Computed values

Formula & Case & Method & Effective coordination number of cerium & Mean bond length around Ce [Å] & Effective coordination number of hafnium & Mean bond length around Hf [Å] & Effective coordination number of oxygen & Mean bond length around O [Å] \\
\hline
Ce-doped monoclinic HfO2 (P21/c) with 6.25% of cation sites substituted & coherent with the (001) plane of the polar phase at -1% biaxial strain, in its own most stable orientation, one SQS supercell (Hf30Ce2O64) & r²SCAN+rVV10 & 6.6 & 2.235 & 6.7 & 2.119 & 3.4 & 2.125 \\